Computed values

Formula	Symmetry	Case	Theory	Average DOS within approximately ±0.2 eV of the Fermi level [states/eV per atom]
Ba2Pt6SiAs	R-3m	(11-20) surface, 6.7 Å slab	DFT-PBEsol	0.548